Calculated properties

OH-terminated amorphous SiO2 (4.1 OH nm⁻²), Cl atom (in Cl2Zr; bonded to Zr; one of 2 alike) of the adsorbed product of the step O-H* + O-ZrCl3* → (O)2ZrCl2* + HCl (earlier: ZrCl4 binds at O-H and loses Cl as HCl), adsorbate coverage of 0.69 per nm² by r2SCAN ΔSCF on r2SCAN+rVV10 geometries (remark: not checked against measurements; one small patch, and a learned potential made the glass; the surface is metastable, as it has a lower form; the product may have lower forms) -> chemical shift ΔE_b of the chlorine 2p3/2 binding energy relative to chlorine bonded to zirconium in ZrCl4 vapour -0.81 eV, ΔBE_initial(Cl 2p3/2) vs. Cl bonded to Zr in ZrCl4(g) -0.36 eV, final-state contribution to the Cl 2p3/2 core-level shift relative to Cl bonded to Zr in gas-phase ZrCl4 -0.45 eV
bare Ru(0001) surface, Cl atom (bonded to 3 Ru of the surface) of reacted SiMe3Cl (split into C3H9Si (on Ru) and Cl (on Ru)), adsorbate coverage of 0.99 per nm² by r2SCAN ΔSCF on r2SCAN+rVV10 geometries (remark: not checked against measurements; other products may be lower) -> core-level Cl 2p3/2 binding-energy shift (relative to Cl bonded to Si in gaseous SiMe3Cl, after adding the adsorbate-free surface's work function) -1.35 eV, initial-state part of the Cl 2p3/2 shift (relative to Cl bonded to Si in gaseous SiMe3Cl, after adding the adsorbate-free surface's work function) 2.03 eV, final-state (screening) part of the Cl 2p3/2 shift (relative to Cl bonded to Si in gaseous SiMe3Cl, after adding the adsorbate-free surface's work function) -3.38 eV